Within PBEsol, the band of the Si-O stretch of OH bonded to Si (one mode per cell) at the reacting site after the step O-H* + Ir(EtCp)(cod) → O-Ir(cod)* + EtCpH (cod = 1,5-cyclooctadiene) on OH-terminated α-cristobalite SiO2(101) with 4.9 single Si-OH groups per nm² (1.6 nm² cell) (remark: not checked against measurements; another conformer than in r2SCAN+rVV10; the product may have lower forms; rough, from few k-points) is found to have an infrared intensity (per cell, summed over both in-plane directions) of 250 km/mol.

CH3CH(CH3)NCHCHNC(CH2)CH3_ad → CH3CH(CH3)NCH_ad + CH3C(CH2)NCH_ad on NiSi(010) (Ni/Si-term., b < a < c) was studied in r²SCAN+rVV10//rev-vdW-DF2 (remark: not checked against measurements), where its reaction energy (each species adsorbed separately) equals -0.23 eV.

Within HSE06 on r²SCAN geometries, an O atom (bonded to 2 Ga and 1 Zn; 3.13 Å from the defect) at an O vacancy (charge +2; the missing O was bonded to 2 Ga and 2 Zn; nearest metals Ga at 2.1 Å, Zn at 2.2 Å, Ga at 2.4 Å, Ga at 3.5 Å and Zn at 3.5 Å) in a-Ga-Zn-O (cation ratio Ga:Zn = 2:1) (remark: such values missed their lab check; a learned potential made the glass; includes a lasting rearrangement of the glass) is found to have a quadrupole coupling C_Q of ¹⁷O of 5.97 MHz.

Within r²SCAN+rVV10, the band of the Si-O stretch of O bonded to Mo and Si (mixed with the Mo-O stretch of O bonded to Mo and Si; one mode per cell) at the reacting site before the step O-H* + O-MoO2Cl* → (O)2MoO2* + HCl (earlier: MoO2Cl2 binds at O-H and loses Cl as HCl) on (2×1)-reconstructed Si(100) surface with each dimer capped by one OH and one H and all OH on the same side of the row (1.2 nm² cell) is found to have a harmonic wavenumber of 559 cm-1 and a harmonic wavenumber with D in place of H of 559 cm-1.

A gain peak (mostly the umbrella of CH3 bonded to N) in the infrared difference spectrum (after less before, reacting groups only, field normal to the surface, 20 cm-1 line width) of the step NMe2* → NMe* + CH3* (earlier: NMe2 is adsorbed alone) on bare (0001)-oriented Ru (1.0 nm² cell) was studied in r²SCAN+rVV10 (remark: not checked against measurements; the product may have lower forms), where its infrared intensity gained (per cell, as that of one line of the same height) equals 3.1 km/mol.

Within harmonic transition-state theory on optB88-vdW//rev-vdW-DF2, the reaction Al(MeCp)I* → AlI* + (MeCp)* on Al-terminated D023-ZrAl3(110) (remark: the same calculation in rev-vdW-DF2 missed its lab check on barriers) is found to have a log10 of the forward rate constant in s⁻¹ (200 °C) of 8.0, a log10 of the forward rate constant in s⁻¹ (300 °C) of 8.7, a log10 of the forward rate constant in s⁻¹ (400 °C) of 9.3 and a log10 of the backward rate constant in s⁻¹ (300 °C, per site at unit coverages) of 10.5.

the dissociation of WO2Cl2* into WOCl2* and O* on the Si-terminated (112) surface of tetragonal WSi2 precovered with 14.5 Si/nm² (1.24 nm² cell) was studied in RPBE//rev-vdW-DF2 (remark: the surface itself rearranges; the saddle has no imaginary mode on a rigid slab; the search may have missed a lower arrangement of the layer; the saddle is mainly another motion than the bond's breaking), where its activation barrier from the adsorbed reactant equals 0.98 eV.

Within PBEsol, substitutional Ti on Mo sites at the (114)[1-10] symmetric tilt grain boundary of C11b-MoSi2 (one solute atom per 0.81 nm²) (remark: not checked against measurements; the fracture surfaces are metastable) is found to have a Rice-Wang change in the work of separation per solute atom (negative if embrittling) (solute at its most stable site on either fracture surface) of -0.39 eV.

Within HSE06 at r²SCAN's lattice, C on O's site next to C on O's site in HfO2 [Pca21] (charge -2, at a 3-fold site of O and a 4-fold site of O, C1 symmetry) is found to have a bond length C-C (at the defect) of 1.532 Å.

Within BEEF-vdW on rev-vdW-DF2 geometries, an ordered monolayer of the phosphonic acid C11H25O3P (R-PO(OH)2 → RPO3H* + H*, R = undecyl, H* on a surface anion) on clean (10-10) facet of AlN (4.32 molecules per nm², 2 per cell) (remark: not checked against measurements; protons moved, so the layer isn't quite the equation's product; the molecules pull a cation off the surface, and may etch it) is found to have a reaction energy per molecule (from the uncoated surface and the gas, negative if favourable) of -5.98 eV.

Vacancy-assisted Na migration in CTa [Fm-3m] (on Ta's site, paired with a vacancy of Ta) was studied in RPBE on r²SCAN geometries (remark: not checked against measurements), where its solute-vacancy binding energy (positive if they attract) equals -0.18 eV.

In-site P near the Al2O3/InP(001) interface with indium-terminated InP (8.6 Å into the InP from interface 2, the lower cation-terminated (001) face of InP against Al2O3, at a site bonded to 4 P) was studied in HSE06 (remark: one site in one model; one charge is only metastable; this method missed its lab check), where its vertical level above valence band of InP (charge -1 to 0) equals 1.35 eV, its relaxation energy after the vertical transition (charge -1 to 0) equals 0.36 eV and its mass-weighted displacement ΔQ between the charge states (0/-1) equals 3.0 amu^½ Å.

A Hf atom occupying a Ga lattice site in cubic GaP (net spin 0 μB at charge +1 and 1 μB at charge 0) was studied in r²SCAN + one-dimensional multiphonon theory with HSE06 coupling (remark: from an extrapolated curve; other routes probably dominate; such values missed their lab check badly, and real capture can be far faster), where its direct multiphonon capture cross-section at 300 K (electron capture at charge +1) equals 1.5e-20 cm².

An ordered monolayer of the carboxylic acid C7HF5O2 (R-COOH → RCOO* + ½ H2, R = pentafluorophenyl) on Ag(111) (clean surface) was studied in BEEF-vdW on rev-vdW-DF2 geometries (remark: not checked against measurements; a small difference, which magnifies errors), where its reaction energy per added molecule (on going from 2.78 to 3.47 per nm², negative if favourable) equals -0.9 eV and its reaction energy per added molecule (on going from 3.47 to 3.97 per nm², negative if favourable) equals -0.3 eV.

A lattice N atom given an initial recoil energy in BN [F-43m] (bonded to 4 B, 184-atom cell at 0 K, kicked along [1 0.08 0.09], 55° from pointing at a bonded neighbour, on a line that passes 0.5 Å from the N atom 3.6 Å ahead, one trajectory after a recoil of 29.7 eV) was studied in r²SCAN molecular dynamics, where its kinetic energy of the struck atom (at 2.78 fs) equals 24.70 eV, its kinetic energy of the struck atom (at 3.92 fs) equals 21.20 eV, its kinetic energy of the struck atom (at 5.13 fs) equals 17.64 eV, its kinetic energy of the struck atom (at 7.83 fs) equals 11.44 eV, its kinetic energy of the struck atom (at 12.08 fs) equals 5.85 eV and its kinetic energy of the struck atom (at 17.92 fs) equals 1.74 eV.

the reactant complex of the gas-phase protolysis Ir(OH)3F3 + H2O → Ir(OH)4F2 + HF (quartet) was studied in ωB97M-V//ωB97X-D3(BJ) (remark: not checked against measurements; strong spin-orbit coupling is left out), where its enthalpy at 298 K relative to the separated reactants equals -45.3 kJ/mol.

Ordered Ag-for-Cu substitution (1 per 16 Cu sites) in Cu [Fm-3m] (neutral Cu15Ag cell of symmetry Im-3m, in tension along [110], other stresses relaxed) was studied in r2SCAN, where its distance between the Cu-Cu neighbours that the load stretches most (at 0% tensile strain) equals 2.508 Å, its distance between the Cu-Cu neighbours that the load stretches most (at 1% tensile strain) equals 2.537 Å, its distance between the Cu-Cu neighbours that the load stretches most (at 2.5% tensile strain) equals 2.582 Å, its distance between the Cu-Cu neighbours that the load stretches most (at 5% tensile strain) equals 2.659 Å, its distance between the Cu-Cu neighbours that the load stretches most (at 6.2% tensile strain) equals 2.702 Å and its distance between the Cu-Cu neighbours that the load stretches most (at 7.5% tensile strain) equals 2.743 Å.

An interstitial Fe atom in MgSe2Zn [P-4m2] (an ordered alloy) was studied in r²SCAN+rVV10 with HSE06 band edges (remark: a lower state may be missing; a charge may not be stable), where its highest stable charge equals 3 e.

Within PW6B95-D3(BJ)//ωB97X-D3(BJ), the gas-phase insertion TaH3Cp2 + SiH2 → TaH2(SiH3)Cp2 (remark: the same calculation in ωB97M-V missed its lab check on activation energies) is found to have an activation enthalpy at 298 K (from separated reactants, singlet path) of -124.0 kJ/mol.

the reaction SiH3Cl* → SiH3* + Cl* on Si-terminated NbSi2(10-12) precovered with 3.9 N(CH3)2 per nm² (1.53 nm² cell) was studied in optB88-vdW//rev-vdW-DF2 (remark: the same calculation in rev-vdW-DF2 missed its lab check on clean surfaces' barriers; an adsorbed state may be short-lived; the layer rearranges into a higher form than its reference, and a lower one may exist; only an estimate, as no saddle converged), where its activation barrier from the adsorbed reactant equals 0.52 eV.

Within HISS, a Co atom occupying a Sn lattice site in rutile O2Sn [P4_2/mnm] (net spin 3 μB at charge 0 and 4 μB at charge -1, in a metastable form at charge 0) (remark: such values missed their lab check) is found to have a relaxation energy (charge 0, from the geometry of charge -1) of 0.81 eV, a Huang Rhys factor (charge 0, from the geometry of charge -1) of 16, an effective phonon energy (charge 0, along the 0/-1 configuration coordinate) of 43 meV, a relaxation energy (charge -1, from the geometry of charge 0) of 1.04 eV, a Huang Rhys factor (charge -1, from the geometry of charge 0) of 20 and an effective phonon energy (charge -1, along the 0/-1 configuration coordinate) of 48 meV.

Pd/Nb(110), single adatom at a close-packed step was studied in transition-state theory on RPBE with PBEsol's prefactor (remark: the same calculation in r2SCAN+rVV10 missed its lab check on barriers; the slab's magnetism may be an artefact), where its rate per path of hopping on the terrace (25 °C) equals 170000 s⁻¹, its rate per path of hopping on the terrace (100 °C) equals 4.3e+06 s⁻¹, its rate per path of hopping on the terrace (250 °C) equals 1.7e+08 s⁻¹ and its rate per path of hopping on the terrace (400 °C) equals 1.3e+09 s⁻¹.

the reaction W((CH3)3CN)2(N(CH3)2)2(g) + CH3CH2OH(g) → W(s) + 2 CH3NCH2(g) + CH3CHO(g) + 2 CH3CN(g) + 4 CH4(g) was studied in ωB97M(2) with measured sublimation enthalpies (remark: the same calculation in ωB97M-V missed its lab check), where its reaction enthalpy at 298 K equals 3.24 eV.

The etch step SF4(g) → F (on 3 Mo) + SF3 (near the surface, with no covalent bond to it) (SF4 breaking its S-F bond) on defective monolayer MoS2 (one top-layer V_S per 16 top S sites) (1.40 nm² cell) was studied in HSE06-D3(BJ)//r²SCAN+rVV10 (remark: not checked against measurements; the path was followed in a higher electronic state), where its activation barrier (from the adsorbed state) equals 0.80 eV, its transition-state energy (relative to the separated reactants) equals 0.42 eV and its overall barrier (largest rise from any state to a later one) equals 0.80 eV.